Simulation summary

At the PBEsol + Boltzmann transport with a constant mean free path level, CdCaGe (space group P-62m) (r2SCAN structure) (remark: the same calculation in r2SCAN missed its lab check) shows an apparent carrier concentration from the magnitude of the mean Hall coefficient at 295 K of 0.130 ×10²² cm⁻³ and a μ_H/λ at 295 K (mean free path λ in nm) of 4.54 cm² V⁻¹ s⁻¹.
According to HSE06 + Boltzmann transport with a constant mean free path, LiPd2Sn (space group Fm-3m) (r2SCAN structure) (remark: the same calculation in r2SCAN missed its lab check; the lattice has imaginary phonons at 295 K in one or more functionals) has an apparent carrier concentration from the magnitude of the mean Hall coefficient at 295 K of 103 ×10²² cm⁻³ and a μ_H/λ at 295 K (mean free path λ in nm) of 0.0732 cm² V⁻¹ s⁻¹.
According to r2SCAN + SOC + Boltzmann transport with a constant mean free path, LaNiSn2 (space group Cmcm) (r2SCAN structure, axes a < c < b) (remark: the same calculation in r2SCAN missed its lab check) has an apparent carrier concentration from the magnitude of the mean Hall coefficient at 295 K of 1.95 ×10²² cm⁻³ and a μ_H/λ at 295 K (mean free path λ in nm) of 1.75 cm² V⁻¹ s⁻¹.
According to LAK + Boltzmann transport with a constant mean free path, Pd9Hf5P7 (space group Amm2) (r2SCAN structure, axes a < c < b) (remark: the same calculation in r2SCAN missed its lab check; so anisotropic that a polycrystal's value can lie far from the mean) has an apparent carrier concentration from the magnitude of the mean Hall coefficient at 295 K of 1.07 ×10²² cm⁻³ and a μ_H/λ at 295 K (mean free path λ in nm) of 1.09 cm² V⁻¹ s⁻¹.
At the r2SCAN + SOC + Boltzmann transport with a constant mean free path level, Ga8Ir3Lu3 (space group Immm) (r2SCAN structure, axes a < b < c) (remark: the same calculation in r2SCAN missed its lab check; the mean Hall coefficient's sign depends on the scattering that is assumed; so anisotropic that a polycrystal's value can lie far from the mean) shows an apparent carrier concentration from the magnitude of the mean Hall coefficient at 295 K of 7.24 ×10²² cm⁻³ and a μ_H/λ at 295 K (mean free path λ in nm) of 0.364 cm² V⁻¹ s⁻¹.
According to HSE06 + Boltzmann transport with a constant mean free path, Cu4BaAs2 (space group R-3m) (r2SCAN structure) (remark: the same calculation in r2SCAN missed its lab check) has an apparent carrier concentration from the magnitude of the mean Hall coefficient at 295 K of 0.647 ×10²² cm⁻³ and a μ_H/λ at 295 K (mean free path λ in nm) of 2.12 cm² V⁻¹ s⁻¹.
According to r2SCAN + SOC + Boltzmann transport with a constant mean free path, NaZnSb (space group P4/nmm) (r2SCAN structure) (remark: the same calculation in r2SCAN missed its lab check; its Fermi surface is small, so slight doping could change this greatly; it has a gap, or nearly one, in some functional, so may be no metal; so anisotropic that a polycrystal's value can lie far from the mean) has an apparent carrier concentration from the magnitude of the mean Hall coefficient at 295 K of 0.0554 ×10²² cm⁻³ and a μ_H/λ at 295 K (mean free path λ in nm) of 7.14 cm² V⁻¹ s⁻¹.
According to r2SCAN + SOC + Boltzmann transport with a constant mean free path, NiLaSi2 (space group Cmcm) (r2SCAN structure, axes c < a < b) (remark: the same calculation in r2SCAN missed its lab check; so anisotropic that a polycrystal's value can lie far from the mean) has an apparent carrier concentration from the magnitude of the mean Hall coefficient at 295 K of 3.27 ×10²² cm⁻³ and a μ_H/λ at 295 K (mean free path λ in nm) of 1.24 cm² V⁻¹ s⁻¹.